Simulation summary

Compound, Space group, System, Theory, Remark, Result
GaN, -, "pair made of Fe replacing Ga and Si replacing Ga, charge 0, C1 symmetry, local vibrational mode: the 6th highest of 8, in a phonon gap", r²SCAN, "its lab check passed, but had no case like this", harmonic frequency ω 404 cm-1; harmonic vibrational frequency with silicon-30 substituted for the defect's silicon-28 atom 398 cm-1
OH-terminated α-cristobalite SiO₂(101) bearing 4.9 single Si–OH groups per square nanometer, -, "O atom (in C4H12NO3Si; bonded to H and O; accepting an H bond from O, donating an H bond to O) of the adsorbed product of the step O-SiH2(NHtBu)* + O3 → O-SiH(NHtBu)(OOOH)* (earlier: SiH2(NHtBu)2 binds at O-H and loses NHtBu as tBuNH2), 0.61 nm⁻² coverage", r²SCAN ΔSCF on r²SCAN+rVV10 geometries, "its lab check passed, but had no case like this; the product may have lower forms; less sure, as electrons probably drifted into a level that the hole pulls down", "EB(O 1s) (adsorbate-free surface E_vac = 0, calibrated to one experimental line) 539.46 eV; O 1s chemical shift referenced to the substrate's own O 1s line 1.49 eV; screening component of the substrate-referenced oxygen 1s binding-energy shift -0.25 eV"
a-InGaZnO (In:Ga:Zn = 1:4:1), -, "O atom (bonded to 2 Ga and 1 Zn; 2.84 Å from the defect) at an O vacancy holding two H (charge +2; as one H on metal and a hydroxyl; the missing O was bonded to 1 In, 1 Ga and 1 Zn; nearest metals Ga at 2.1 Å, Zn at 2.2 Å, In at 2.7 Å, Ga at 2.8 Å and Zn at 3.1 Å)", HSE06 on r²SCAN geometries, such values missed their lab check; a learned potential made the glass, ¹⁷O quadrupole coupling C_Q (eQV_zz/h) 6.02 MHz
Ta₄N₅, "I4/m, #87", Sc diffusing interstitially, PBEsol on r²SCAN geometries, not checked against measurements; a lower path may be missing, Em along [001] 5.64 eV; upper bound on the migration barrier for three-dimensional diffusion 5.84 eV; dissolution energy of Sc at the rate-limiting saddle point (reference: bulk scandium) 3.73 eV
substitutional tin (Sn_Ga) with additional hydrogen near the a-HfO₂/a-InGaZnO₄ heterointerface, -, "2.4 Å deep in a-InGaZnO₄, measured from interface 2", r²SCAN, one site in one model; not checked against measurements, "Eb(H) referenced to H interstitial 5.8 Å inside a-InGaZnO₄, bound > 0, EF = EV of a-InGaZnO₄ -0.41 eV; H binding energy relative to interstitial H 5.8 Å into a-InGaZnO₄, positive if bound, EF at midgap of a-InGaZnO₄ -0.41 eV; Eb(H) referenced to H interstitial 5.8 Å inside a-InGaZnO₄, bound > 0, EF = EC of a-InGaZnO₄ -0.41 eV"
free-standing (110) slab of tetragonal (P42/nmc) Hf₀.₅Zr₀.₅O₂ with 6 cation layers, -, "indexing cell 3.6 × 3.6 × 5.2 Å, Hf–Zr alternating-plane order, faces terminated with 1 × (2 N in place of 3 O) each per 26 Å² cell", r²SCAN+rVV10, the same calculation in HSE06 missed its lab check; it may have no barrier to the lower form; only metastable; the k-mesh can miss a band edge, IE from the bulk valence band edge (higher-E_vac face) 8.39 eV; IE from the bulk valence band edge (lower-E_vac face) 6.75 eV
gaseous IrCl(OH), -, name: chloro(hydroxo)iridium, G0W0@ωB97X-D3(BJ)//ωB97X-D3(BJ), not checked against measurements, "ionization energy of occupied level 1, counted from the highest, degenerate levels grouped 9.5 eV; ionization energy of occupied level 2, counted from the highest, degenerate levels grouped 10.1 eV; ionization energy of occupied level 3, counted from the highest, degenerate levels grouped 10.3 eV; ionization energy of occupied level 4, counted from the highest, degenerate levels grouped 10.4 eV; ionization energy of occupied level 5, counted from the highest, degenerate levels grouped 10.7 eV; ionization energy of occupied level 6, counted from the highest, degenerate levels grouped 11.7 eV"
HfB2, P6/mmm, "La migration by the vacancy mechanism, on Hf's site, paired with a vacancy of Hf", RPBE on r²SCAN geometries, not checked against measurements; activation energies built on it missed their lab check, "in-plane migration barrier, (001) plane 6.02 eV; upper bound on the migration barrier for three-dimensional diffusion 9.25 eV; maximum saddle-point energy of the dopant-moving jumps, with the lowest dopant–vacancy pair as zero 3.52 eV"
layered hexagonal (held flat) AlN with Ca on 6.25% of the cation sites and compensating vacancies on 2.08% of the N sites, -, "stress-free, one quasi-random Al45Ca3N47 cell", PBEsol, not checked against measurements, energy relative to the wurtzite phase 147.3 meV per formula unit
clean β-Si₃N₄(0001) surface, -, "Al atom (bonded to 3 N of the surface) of reacted AlMe2(OiPr) (split into Al (on N), 2 × CH3 (on Si) and C3H7O (on Si)), 0.67 nm⁻² coverage", HSE06 ΔSCF on r²SCAN+rVV10 geometries, "not checked against measurements; the surface is metastable, as it has a lower form; other products may be lower", relative Al 2p3/2 binding energy (zero at Al bonded to O and 2 C in gas-phase Me2AlOiPr) 0.94 eV
amorphous Ga₂O₃, -, "Ga atom (bonded to 5 O; 3.73 Å from the defect) at interstitial H (charge +1; as a hydroxyl; nearest metals Ga at 2.3 Å, Ga at 2.6 Å, Ga at 2.7 Å, Ga at 2.7 Å and Ga at 2.9 Å)", LAK on r²SCAN geometries, such values missed their lab check; a learned potential made the glass, ⁷¹Ga quadrupole coupling C_Q (eQV_zz/h) -11.8 MHz
Si-N cleavage reaction in the SiN_x wet etch by aqueous H₃PO₄ (model cluster Si(OH)₃-NH₂), -, "explicit solvation by 6 further H2O, 1 mol dm⁻³ etchant, by an associative mechanism", r²SCAN-D4/SMD//B3LYP-D4, this method missed its lab check; the vibrations don't confirm a saddle, Gibbs free energy change at 25 °C from the separated reactants to transition state 1 (Si-O bond-forming step) -6.9 kJ/mol
4H-SiC(0001):OH (one OH per top Si), -, "reaction O-H* + SiH3(NiPr2) → O-SiH3* + HNiPr2 (first ligand exchange), lateral cell area of 0.98 nm²", HSE06-D3(BJ)//r²SCAN+rVV10, not checked against measurements; on the hexagonally stacked one of this polytype's two terraces, "adsorption energy prior to reaction, negative for binding -0.55 eV; energy of reaction between isolated reactants and isolated products -0.63 eV"
zircon-type ZrSiO₄, -, Pt in an interstitial position, r²SCAN with HSE06 band edges, a further charge may be stable; a lower state may be missing; a charge may not be stable; the carriers may be the host's own, lowest value of q among the stable charge states -4 e
ZrF* → Zr* + F* on the Si-terminated ZrSi₂(021) surface (c < a < b setting), -, -, rev-vdW-DF2, this method puts whole depositions too far uphill, "surface reaction energy ΔE, each adsorbate in its own cell 0.88 eV"
"SrTiO₃/SrZrO₃ superlattice (perovskite structure, (001) orientation)", -, "(3,1) stacking, σ = 0, Pc, pseudocubic setting, a ≤ b", r²SCAN+rVV10, not checked against measurements; its symmetry isn't settled, cell length a 3.950 Å; b-axis lattice constant 3.950 Å; unit-cell edge length c 3.955 Å; volume per f.u. 61.71 Å^3; average bond angle at anions shared by neighboring octahedra 167.8 deg; max. cell-angle deviation from 90° 0.1 deg
Ti-doped Σ3 (112)[11̄0] symmetric tilt grain boundary of fcc Ir, -, "Ir-site substitution, solute areal density 1.38 nm⁻²", r²SCAN + Landauer transport, this method missed its lab check on pure metals' clean boundaries; the solute hardly binds there; the solute's site lies off the boundary plane; may not be converged, "increase in resistance-area product over the clean boundary 0.083 fΩ m²; specific resistance (resistance × area) 0.657 fΩ m²; mean electron reflectance 56.7 %; area-normalised Landauer conductance, G/A 0.8629 ×10¹⁵ S/m²"
(111) face of bare gold, -, "ordered monolayer of the carboxylic acid C12H24O3 (R-COOH → RCOO* + ½ H2, R = 11-hydroxyundecyl), 4.58 molecules/nm², 1 per cell", rev-vdW-DF2, this kind of calculation missed its lab check; such tilts were far too large; without the herringbone reconstruction, chain tilt with respect to the substrate normal 38 deg
"dimerized Si(100) (2×1) with a monolayer of Cl, one on each dimer atom", -, "surface Cl atom (with no bond; accepting an H bond from O; 1.0 Å below the adsorbate-free surface's top heavy atom) beside reacted BuPO3H2 (bonded to the surface, from which Cl came loose), 0.42 nm⁻² coverage", r²SCAN ΔSCF on r²SCAN+rVV10 geometries, "its lab check passed, but had no case like this; other products may be lower", "EB(Cl 2p3/2) (adsorbate-free surface E_vac = 0, calibrated to one experimental line) 202.98 eV"
2H-MoSe₂ (space group P63/mmc) with N replacing 1% of the Se atoms (3.2×10²⁰ cm⁻³), -, "bulk layered structure, periodically repeated neutral impurities, r2SCAN+rVV10 lattice of the pure host, spin-orbit coupling not included", r²SCAN on r²SCAN+rVV10 geometries, not checked against measurements; its carriers are neither clearly free nor bound, energy of the conduction valley at 0.25 of the way from K to H relative to the band edge in the undoped host 0.179 eV; change on doping of the conduction-band valley energy at 0.25 from K to H relative to EC -0.051 eV; energy of the K valence-band valley below the valence-band maximum in the undoped host 0.322 eV
o-HfO₂, "Pca2₁, #29", "pair made of Ti replacing Hf and H in an interstitial position, charge -2, C1 symmetry, local vibrational mode: the 2nd highest of 3", r²SCAN, -, harmonic frequency shift on replacing the defect's hydrogen with deuterium -395.3 cm-1; harmonic isotopic frequency ratio ω_H/ωD (D substituted for the H atom of the defect) 1.393
amorphous In-Ga-Zn oxide (In:Ga:Zn = 3:2:1), -, "Zn atom (bonded to 4 O at 1.89 to 1.95 Å), defect-free, quenched sample 8", r²SCAN with semicore states, such values missed their lab check; a learned potential made the glass, ⁶⁷Zn quadrupolar coupling constant C_Q 16.7 MHz
vacant O site with H introduced at the defect near the boundary between HfO₂ and (001)-oriented Ge, -, "a-HfO₂, 0.4 Å from interface 1 = upper Ge(001) surface in contact with HfO₂", HSE06, one site in one model; includes a wider rearrangement of the stack; the carrier is trapped on other atoms nearby; the passivant doesn't stay bonded at the defect; not checked against measurements, "detachment energy of hydrogen as a free atom, with the charge state staying at +1 3.88 eV"
clean MgO(100) surface, -, "ordered monolayer of the amine C12H27N (R-NH2 → RNH2*, R = dodecyl)", rev-vdW-DF2, "not checked against measurements; a small difference, which magnifies errors", grafting energy per additional molecule between grafting densities of 3.25 and 3.79 nm⁻² (negative = favourable) -1.7 eV; grafting energy per additional molecule between grafting densities of 3.79 and 4.55 nm⁻² (negative = favourable) -1.6 eV
SiHCl₂ on the Ni/Si-terminated NiSi(010) surface (b < a < c setting), -, -, rev-vdW-DF2, "some starts fell apart, so it may be short-lived", "closest Cl(ads)–Ni(surf) contact 2.26 Å; shortest bond from adsorbate Si to surface Si 2.40 Å; r_max(Cl–Si), adsorbate-internal bonds 2.47 Å; intra-adsorbate Si–H bond length 1.49 Å"
reaction Ti(N(CH3)2)2Cl2* → Ti(CH3NCH2)(N(CH3)2)Cl2* + H* on Si-terminated C49-TiSi2(021) (axes a < c < b), -, -, r²SCAN+rVV10//rev-vdW-DF2, "the same calculation in rev-vdW-DF2 missed its lab check; the barrier may be too low, as DFT didn't follow the whole path", forward activation barrier from the adsorbed reactant 0.75 eV; transition-state energy referenced to the vapour-phase reactant -1.14 eV
a-InGaZnO₄, -, "reaction Zn-O + H2S → Zn-SH + H-O of one molecule with one Zn-O bond, at one 2 Å bond picked for a low transition state, with the attacked Zn bonded to 4 O, and the leaving O to 1 Ga, 2 Zn and 1 In at angles of 111°, 120° and 122° to the bond", r²SCAN+rVV10, a learned potential made the glass; other bonds change too; the molecule falls apart with next to no barrier, ZPE correction to ΔE_rxn (relative to the separated gas molecule and glass) 0.16 eV
amorphous In-Ga oxide (In:Ga = 1:2), -, "Ga atom (bonded to 4 O at 1.81 to 1.89 Å), defect-free, quenched sample 6", LAK on r²SCAN geometries, such values missed their lab check; a learned potential made the glass, ⁷¹Ga quadrupole coupling C_Q (eQV_zz/h) 20.3 MHz
TaSi2, P6222, "Cl trapped at a vacancy of Ta, Cl next to 5 Si and 1 Ta, including the vacancy's formation, Cl taken from HCl with release of H2, removed Ta referred to the pure element", r²SCAN+rVV10 on rescaled r²SCAN geometries, not checked against measurements, solution energy without ZPE correction 6.72 eV; solution energy including r2SCAN zero-point energy 6.72 eV
a-InGaZnO (In:Ga:Zn = 3:1:1), -, "O atom (bonded to 2 In and 1 Zn; to 2 In and 2 Zn without the defect; 3.23 Å from the defect) at an O vacancy holding one H (charge +1; as H on metal; the missing O was bonded to 2 In and 2 Zn; nearest metals Zn at 1.5 Å, In at 2.2 Å, In at 2.3 Å, Zn at 2.3 Å and Zn at 3.4 Å)", HSE06 on r²SCAN geometries, "such values missed their lab check; a learned potential made the glass; the sign means little, as η is near 1", ¹⁷O quadrupole coupling C_Q (eQV_zz/h) -4.24 MHz
interstitial H in amorphous Sn-Zn oxide (Sn:Zn = 1:1), -, "charge -1, with H bonded to Zn at 1.65 Å, Sn at 2.06 Å, and 2.40 Å from the nearest O", r²SCAN, a learned potential made the glass; this method's wavenumbers just missed their lab check, top harmonic frequency among the H vibrations 1555 cm-1; Bader charge of the hydrogen atom -0.47 e
clean (111) surface of copper, -, "C atom (in C4H10AlO; bonded to 3 H and C; one of 2 alike) of the adsorbed product of the step AlMe2(OiPr) → AlMe(OiPr)* + Me*, 1.14 nm⁻² coverage", r²SCAN ΔSCF on r²SCAN+rVV10 geometries, "its lab check passed, but had no case like this; the product may have lower forms", "C 1s binding energy (referenced to the Fermi level, calibrated to one measured line) 284.66 eV"